Computed values

When FeRu7 (space group #225) is calculated with DFT (PBEsol), the density is 12.13 g/cm³, the mean distance to the nearest neighbour is 2.643 Å, the lattice constant a is 7.477 Å and the mean distance from the Ru site to its 12 nearest neighbours is 2.643 Å.
We ran DFT (PBEsol) on Co4CP (space group #70) and found that its volume is 9.9 Å³ per atom.
When α-CO (space group #198) (-1.2% uniaxial deformation along [001]) is calculated with rev-vdW-DF2, the median energy of the optical transitions is 10.05 eV, the energy relative to the unstrained cell is 0.034 meV/atom and the uniaxial stress, positive in tension is -0.024 GPa.
When MgY3Sn2 (space group #123) is calculated with DFT (PBEsol), the lowest optical phonon at the zone centre (negative if imaginary) is 58.42 cm⁻¹.
We ran hybrid DFT (HSE06) on Cs4Au2AsP (space group Amm2) (-2.4% uniaxial strain along [100]) (remark: doubtful) and found that its mean electron effective mass is 0.41 electron masses.
When CaAu2GeS2Se2 (space group #5) is calculated with HSE06+D3, the calculated band gap is 1.91 eV.
When FeCo15Ni4 (space group #123) (under 5 GPa) is calculated with PET-OMat-S (machine-learned potential), the volume is 10.6 Å³ per atom.
We ran TASK on In2ZrCl6 (space group #162) (remark: doubtful) and found that its mean electron effective mass is 2.30 electron masses.
We ran DFT (r2SCAN) on TiPtSi (space group #189) and found that its bulk modulus is 203 GPa.
We ran HSE06+BSE on thortveitite-type In2Ge2O7 (applied [001]–[010] shear of +4.5%) and found that its refractive index at 589 nm with excitons is 1.957.
When TlInF6 (space group R-3) is calculated with RS-DDH, the calculated smallest direct gap is 6.480 eV.
When InS (space group Pnnm) (+1.12% shear strain between [010] and [100]) is calculated with DFT (LDA) (remark: doubtful: it relaxed to a cell whose proportions differ from the given one's by over 8%), the energy relative to the unstrained cell is 0.314 meV/atom and the shear stress is 0.409 GPa.
When MgAu8 (space group I4/mmm) is calculated with DFT (LDA), the density of states within about 0.2 eV of the Fermi level is 0.331 states/eV per atom.
We ran r2SCAN+rVV10 on Cs2MoOBr5 (space group #107) and found that its calculated band gap is 1.35 eV.
We ran v2-sregTM on Ta2CrFe (space group #131) and found that its net magnetic moment is 0.05 μB per atom.
When a 2D sheet of Ge2S3Te (in-plane εxx = εyy = +0.8%) is calculated with DFT (PBEsol), the density of states within about 0.2 eV of the Fermi level is 0.260 states/eV per atom and the mean in-plane stress, positive in tension is 0.820 N/m.
When VRe7 (space group #123) (lattice parameters set to VW7 values) is calculated with PET-OMat-S (machine-learned potential), the elastic constant C44 is 117.6 GPa, the Poisson's ratio (Hill average) is 0.357, the longitudinal speed of sound in a polycrystal is 4.470 km/s, the transverse speed of sound in a polycrystal is 2.107 km/s and the elastic Debye temperature is 281.2 K.
We ran rVV10 on C5H10CdN4O4S2 (space group #19) (under 6 GPa) and found that its volume is 9.3 Å³ per atom.
When Mg2NiAl (space group P63/mmc) (+1.5% uniaxial strain along [1-100]) is calculated with DFT (r2SCAN), the density of states within about 0.2 eV of the Fermi level is 0.338 states/eV per atom, the energy relative to the unstrained cell is 1.156 meV/atom and the uniaxial stress, positive in tension is 1.410 GPa.
We ran DFT (PBEsol) on Mo2Cr2C3 (space group C2/m) and found that its volume is 10.3 Å³ per atom.
When ZnSiO3 (space group #38) (lattice parameters set to ZnGeO3 values) is calculated with evGW@r2SCAN, the calculated smallest direct gap is 6.341 eV.
When Y2TiAu6 (space group #191) is calculated with mBEEF (remark: doubtful), the density of states within about 0.2 eV of the Fermi level is 0.689 states/eV per atom.
When NbPt6Zn (space group #38) is calculated with DFT (PBEsol), the density of states within about 0.4 eV of the Fermi level is 0.468 states/eV per atom and the energy relative to the P4/mmm order is 5.069 meV/atom.
We ran hybrid DFT (HSE06) on ZrNbNi12Sb2 (space group #139) and found that its calculated band gap is 0.00 eV.